Simulation summary

Q: What does WC give for AlCo2Mn (space group Fm-3m, cubic) (biaxially strained by +1.6% in the (001) plane)?
A: The net magnetic moment μ is 1.01 Bohr magnetons per atom.
In the lab, unstrained AlCo2Mn (Fm-3m) shows a saturation moment per atom of 1 μB.

Task: estimate the HSEsol result for CuMoBa2N (space group P4/mmm, tetragonal).
Answer: net magnetic moment μ 0.43 Bohr magnetons per atom

Task: estimate the r²SCAN-L result for Mg2Ti3 (space group R-3m, rhombohedral).
Answer: net magnetic moment μ 0.41 Bohr magnetons per atom

Q: What does r2SCAN give for MnB2 (space group Cmmm, orthorhombic) (remark: not the ground state)?
A: The net magnetic moment μ is 0.96 Bohr magnetons per atom.
Experimentally, MnB2 (P6/mmm) has a saturation moment per atom of 0.19 μB (per Mn atom, corrected for Mn3B4 impurity).